Calculated properties

Task: estimate the r2SCAN result for a (100)-oriented ZrCuGeAs surface in P4/nmm, no. 129 (5.5 Å film).
Answer: specific surface energy 1.69 J/m2

Q: What does vdW-DF3-opt2 give for a (100)-oriented In₂AlPSb₂ surface in I-4m2, no. 119 (8.8 Å film) (remark: doubtful: it includes the strain energy of another functional's geometry)?
A: The specific surface energy is 0.59 J/m2.